Computed values

1. D022 VAl3 (space group I4/mmm): optPBE-vdW density of states within about 0.2 eV of the Fermi level 0.249 states/eV per atom, mean Fermi velocity 2.043 10⁵ m/s
2. Al2C3Hf2 (space group C2/m), fixed Hf2V2C3 cell: AM05 density of states within about 0.2 eV of the Fermi level 0.273 states/eV per atom
3. DyHgPb (space group F-43m): PBEsol+SOC density of states within about 0.2 eV of the Fermi level 2.486 states/eV per atom, largest spin moment on one atom 4.330 μB, largest orbital moment on one atom, in size 3.386 μB
4. AlCaPt2Sn (space group P4/nmm): vdW-DF3-opt2 density of states within about 0.2 eV of the Fermi level 0.573 states/eV per atom
5. nickel digermanide (NiGe2) (space group C2/m): DFT (PBEsol) density of states within about 0.2 eV of the Fermi level 0.331 states/eV per atom
6. MgMoZr2 (space group P4/mmm), uniaxial strain ∥ [001]: +0.75%: DFT (LDA) density of states within about 0.2 eV of the Fermi level 0.991 states/eV per atom, mean Fermi velocity 3.112 10⁵ m/s
7. Ag8Ta (space group I4/mmm), P = 2 GPa: rMS-RPBEl density of states within about 0.2 eV of the Fermi level 0.390 states/eV per atom
8. Fe3MnSi4 (space group R3): DFT (r2SCAN) density of states within about 0.2 eV of the Fermi level 0.561 states/eV per atom, spin polarisation near the Fermi level -76.66 %, largest spin moment on one atom 1.984 μB
9. CaCu4In (space group F-43m), at 2 GPa: DFT (PBEsol) density of states within about 0.2 eV of the Fermi level 0.457 states/eV per atom
10. MgZnZr (space group P4/nmm), fixed MgZrAg cell: mTASK density of states within about 0.2 eV of the Fermi level 0.542 states/eV per atom
11. Ge2In2TiV3 (space group P3m1): BEEF-vdW density of states within about 0.2 eV of the Fermi level 0.942 states/eV per atom
12. AlCo4GeMn2 (space group P4/mmm): DFT (PBEsol) density of states within about 0.2 eV of the Fermi level 0.402 states/eV per atom, spin polarisation near the Fermi level 94.50 %, largest spin moment on one atom 2.720 μB
13. Cd4Pt (space group Ccce), fixed PtSn4 cell: DFT (r2SCAN) density of states within about 0.2 eV of the Fermi level 0.387 states/eV per atom
14. Zr4RuPd (space group P4/mmm): DFT (r2SCAN) density of states within about 0.2 eV of the Fermi level 0.765 states/eV per atom
15. BaN3Ru (space group Cmcm): vdW-DF-cx density of states within about 0.2 eV of the Fermi level 0.341 states/eV per atom, energy relative to the Pmc21 structure -87.33 meV/atom
16. Ag5AsSc (space group P4/mmm), (001) plane strained biaxially by -1%: DFT (r2SCAN) density of states within about 0.2 eV of the Fermi level 0.521 states/eV per atom, energy relative to the unstrained cell 0.804 meV/atom, mean in-plane stress, positive in tension -0.702 GPa
17. C5CrMo3W (space group Amm2): LAK density of states within about 0.2 eV of the Fermi level 0.203 states/eV per atom
18. RuPt (space group P4/mmm): hybrid DFT (HSE06) density of states within about 0.2 eV of the Fermi level 0.895 states/eV per atom, mean Fermi velocity 7.433 10⁵ m/s
19. As2CaCu2Sr (space group P-3m1), uniaxial strain ∥ [0001]: +1.5%: rMS-RPBEl density of states within about 0.2 eV of the Fermi level 0.117 states/eV per atom
20. Fe5Al3 (space group Cmmm), +1.5% uniaxial strain along [001]: hybrid DFT (HSE06) (remark: doubtful: the cells may be in different spin or electronic states, so their differences needn't come from the stated change) density of states within about 0.2 eV of the Fermi level 0.279 states/eV per atom, spin polarisation near the Fermi level -14.15 %, largest spin moment on one atom 2.933 μB
21. CoTi2 (space group I4/mmm): HSE03 density of states within about 0.2 eV of the Fermi level 0.626 states/eV per atom, spin polarisation near the Fermi level 12.12 %, largest spin moment on one atom 1.657 μB
22. AsTe (space group Fm-3m), uniaxial strain ∥ [001]: +1%: HISS+SOC density of states within about 0.2 eV of the Fermi level 0.449 states/eV per atom, mean Fermi velocity 16.30 10⁵ m/s, energy relative to the unstrained cell 1.067 meV/atom, uniaxial stress, positive in tension 1.509 GPa
23. Co3Ge2S2 (space group R-3m), shear strain of +6.75% between the [0001] and [1-100] directions: DFT (r2SCAN) density of states within about 0.2 eV of the Fermi level 0.323 states/eV per atom, spin polarisation near the Fermi level 84.53 %, largest spin moment on one atom 0.514 μB
24. Sr2Ti2Bi2OF2 (space group I4/mmm): TPSS density of states within about 0.2 eV of the Fermi level 0.408 states/eV per atom
25. AgAl3Co4 (space group P3m1): DFT (r2SCAN) density of states within about 0.2 eV of the Fermi level 0.678 states/eV per atom, spin polarisation near the Fermi level -53.59 %, largest spin moment on one atom 2.015 μB
26. Nb3Ta3W2 (space group Imm2), P = 8 GPa: DFT (PBEsol) density of states within about 0.2 eV of the Fermi level 0.983 states/eV per atom
27. palladium silicide (Pd2Si) (space group P-62m), (11-20) plane strained biaxially by -1%: DFT (r2SCAN) density of states within about 0.2 eV of the Fermi level 0.197 states/eV per atom, energy relative to the unstrained cell 1.320 meV/atom, mean in-plane stress, positive in tension -1.546 GPa
28. Co2Si3 (space group P-3m1), fixed Co2Al3 cell: WC density of states within about 0.2 eV of the Fermi level 0.390 states/eV per atom
29. Ti2ScN (space group R3m): DFT (PBEsol) density of states within about 0.2 eV of the Fermi level 0.980 states/eV per atom, mean Fermi velocity 1.747 10⁵ m/s
30. Fe2PtMnNi4 (space group P4/mmm): DFT (LDA) density of states within about 0.2 eV of the Fermi level 1.356 states/eV per atom, spin polarisation near the Fermi level 3.35 %, shear modulus (Hill average) 105.9 GPa, Young's modulus (Hill average) 272.2 GPa, elastic constant C11 282.7 GPa, elastic constant C12 175.1 GPa
31. Cs3FO4 (space group I4/mmm): DFT (r2SCAN) density of states within about 0.2 eV of the Fermi level 1.595 states/eV per atom
32. Al2Co3Mn2Ni (space group P-4m2): PBEsol+SOC density of states within about 0.2 eV of the Fermi level 0.452 states/eV per atom, largest spin moment on one atom 2.851 μB, largest orbital moment on one atom, in size 0.032 μB